First-principles data

Crystal	Symmetry	Functional	Mean atomic volume [Å^3/atom]
C₂H₉N₄O₄Sb	Cc	HSE06+D3	9.6
LaPt₂Ga₂	P4/nmm	PBEsol	19.0